Calculations on the reaction O-SiH2(NEt2)* + H2O + H2O → O-SiH2(OH)* + HNEt2 + H2O (co-reactant's ligand exchange; following O-H* + SiH2(NEt2)2 → O-SiH2(NEt2)* + HNEt2; the grafted Si is bonded to one O of the surface) on α-cristobalite SiO₂(101) with single silanols (one OH per surface Si) at 4.9 per nm² (1.63 nm² cell) with transition-state theory on ωB97M-V//r²SCAN+rVV10 with a CCSD(T) cluster correction (remark: r2SCAN+rVV10 missed its lab check on barriers; a higher saddle may lie on the way) yield a base-10 logarithm of the rate constant (s⁻¹) at 100 °C, with the adsorbed state as the initial state of -3.1, a base-10 logarithm of the rate constant (s⁻¹) at 200 °C, with the adsorbed state as the initial state of -0.2, a base-10 logarithm of the rate constant (s⁻¹) at 300 °C, with the adsorbed state as the initial state of 1.7 and a base-10 logarithm of the rate constant (s⁻¹) at 400 °C, with the adsorbed state as the initial state of 3.1.
With transition-state theory on r²SCAN+rVV10, we obtain for the reaction PH2* + H* → PH* + H2(g) (elimination from an adsorbed fragment; the group's H leaves with the other site's H) at the two atoms of one dimer (Ge-PH2 and Ge-H) on H-terminated Si(001)-(2×1) except at the reaction site (2.36 nm² cell) (remark: not checked against measurements; a spin crossing wasn't calculated) a log10 k (k in s⁻¹) at 400 °C of -1.4, a log10 k (k in s⁻¹) at 600 °C of 2.2, a log10 k (k in s⁻¹) at 800 °C of 4.5 and a log10 k (k in s⁻¹) at 1000 °C of 6.0.
With transition-state theory on HSE06-D3(BJ)//r²SCAN+rVV10, we obtain for the reaction O-H* + AlMe2(OiPr) → O-AlMe(OiPr)* + CH4 (first ligand exchange) on hydroxylated monoclinic HfO2(-111), with 2.3 terminal OH and 2.3 bridging OH per nm² (1.31 nm² cell) (remark: r2SCAN+rVV10 missed its lab check on barriers) a log_10 k(100 °C) for barrier crossing by the adsorbed reactant (k in s⁻¹) of 5.3, a log_10 k(200 °C) for barrier crossing by the adsorbed reactant (k in s⁻¹) of 6.9, a log_10 k(300 °C) for barrier crossing by the adsorbed reactant (k in s⁻¹) of 8.0 and a log_10 k(400 °C) for barrier crossing by the adsorbed reactant (k in s⁻¹) of 8.8.
Calculations on the reaction Cl* + H* → HCl(g) (recombinative desorption) at neighbouring atoms of two dimers in one row (Si-Cl and Si-H) on otherwise clean Si(001)-2×1 with one Sn atom replacing the atom at the nearest equivalent top site not bonded to the site (2.36 nm² cell) with transition-state theory on HSE06-D3(BJ)//r²SCAN+rVV10 (remark: r2SCAN+rVV10 missed its lab check on barriers; a state with two lone dangling bonds may have a lower, spin-polarized form; the products lie above the transition state; the saddle may be that of another motion) yield a log10 k (k in s⁻¹) at 400 °C of -2.6, a log10 k (k in s⁻¹) at 600 °C of 1.3, a log10 k (k in s⁻¹) at 800 °C of 3.9 and a log10 k (k in s⁻¹) at 1000 °C of 5.6.
With transition-state theory on ωB97M-V//r²SCAN+rVV10 with a CCSD(T) cluster correction, we obtain for the etch step (*Si)GeH2Cl + HF(g) + H2O(g) → *SiH + GeH2ClF(g) + H2O(g) (HF breaking the last Ge-Si back bond, with H2O as the proton's relay) on mono-H-terminated Si(111), one H per top-layer Si (1.15 nm² cell) (remark: r2SCAN+rVV10 missed its lab check on barriers) a base-10 logarithm of the forward rate constant in s⁻¹ at 25 °C, with the adsorbed state as the initial state of -24.8, a base-10 logarithm of the forward rate constant in s⁻¹ at 250 °C, with the adsorbed state as the initial state of -9.5 and a base-10 logarithm of the forward rate constant in s⁻¹ at 600 °C, with the adsorbed state as the initial state of -1.5.
With transition-state theory on r²SCAN+rVV10, we obtain for the reaction H* + H* → H2(g) (recombinative desorption) at neighbouring atoms of two dimers in one row (Ge-H and Ge-H) on otherwise clean germanium (001)-(2×1) surface (2.56 nm² cell) (remark: this method missed its lab check on barriers) a log10 k (k in s⁻¹) at 300 °C of 0.6, a log10 k (k in s⁻¹) at 400 °C of 2.5 and a log10 k (k in s⁻¹) at 500 °C of 3.9.
With transition-state theory on r²SCAN+rVV10, we obtain for the reaction N2H4(g) → N2H3* + H* (dissociative adsorption; N2H3 goes to the Ga atom and H to the N atom) at two bonded surface atoms (bare Ga and bare N) on clean GaN (101̄0) facet (1.32 nm² cell) (remark: this method missed its lab check on barriers) a base-10 logarithm of the rate constant (s⁻¹) at 700 °C, with the adsorbed state as the initial state of 10.3, a base-10 logarithm of the rate constant (s⁻¹) at 900 °C, with the adsorbed state as the initial state of 10.8 and a base-10 logarithm of the rate constant (s⁻¹) at 1100 °C, with the adsorbed state as the initial state of 11.2.
Calculations on the reaction O-H* + HfCl4 → O-HfCl3* + HCl (first ligand exchange) on β-Si3N4(0001) with 6.0 OH and 6.0 NH per nm² (1.50 nm² cell) with transition-state theory on rev-vdW-DF2//r²SCAN+rVV10 (remark: r2SCAN+rVV10 missed its lab check on barriers; a lower path may exist; the products lie above the transition state) yield a base-10 logarithm of the rate constant (s⁻¹) at 300 °C, with the adsorbed state as the initial state of 2.4 and a base-10 logarithm of the rate constant (s⁻¹) at 400 °C, with the adsorbed state as the initial state of 3.9.
With transition-state theory on r²SCAN+rVV10, we obtain for the reaction MoCl5 → MoCl4* + Cl* (dissociative adsorption) on pristine TiN(100) surface (1.16 nm² cell) (remark: this method missed its lab check on barriers; its electronic state is in doubt) a base-10 logarithm of the rate constant (s⁻¹) at 100 °C, with the adsorbed state as the initial state of 0.1, a base-10 logarithm of the rate constant (s⁻¹) at 200 °C, with the adsorbed state as the initial state of 2.8, a base-10 logarithm of the rate constant (s⁻¹) at 300 °C, with the adsorbed state as the initial state of 4.6 and a base-10 logarithm of the rate constant (s⁻¹) at 400 °C, with the adsorbed state as the initial state of 5.8.
With transition-state theory on r²SCAN+rVV10, we obtain for the reaction Cl* + H* → HCl(g) (recombinative desorption) at neighbouring atoms of two dimers in one row (Si-Cl and Si-H) on otherwise clean Si(001) 2×1 surface with one substitutional As atom dimerised with the first atom (2.36 nm² cell) (remark: this method missed its lab check on barriers; the saddle may be that of another motion) a log10 k (k in s⁻¹) at 400 °C of -7.9, a log10 k (k in s⁻¹) at 600 °C of -2.7, a log10 k (k in s⁻¹) at 800 °C of 0.6 and a log10 k (k in s⁻¹) at 1000 °C of 2.9.
With transition-state theory on r²SCAN+rVV10, we obtain for the etch step *WO2 + *Cl → WO2Cl(g) (the W is an adatom, and takes Cl from the terrace) on W(110) with 0.9 Cl per nm² on its terrace (1.13 nm² cell) (remark: not checked against measurements; a higher saddle may lie on the way; the products lie above the transition state) a log10 k for crossing the barrier at 25 °C (k in s⁻¹) of -3.3, a log10 k for crossing the barrier at 250 °C (k in s⁻¹) of 3.7 and a log10 k for crossing the barrier at 600 °C (k in s⁻¹) of 7.4.
With transition-state theory on RPBE//r²SCAN+rVV10, we obtain for the reaction BH2* → BH* + H* (decomposition of an adsorbed fragment; the group's H moves to a surface Si atom that is three or more bonds from its site, and its B atom bonds to a surface Si atom that is two bonds from its site) at the two atoms of one dimer (Si-BH2 and Si-H) on otherwise uncovered Si(001)-2×1 surface, one C atom buried just below the reacting site (2.36 nm² cell) (remark: r2SCAN+rVV10 missed its lab check on barriers; the surface rearranged as it relaxed) a log10 k (k in s⁻¹) at 400 °C of 6.6, a log10 k (k in s⁻¹) at 600 °C of 8.0, a log10 k (k in s⁻¹) at 800 °C of 8.9 and a log10 k (k in s⁻¹) at 1000 °C of 9.5.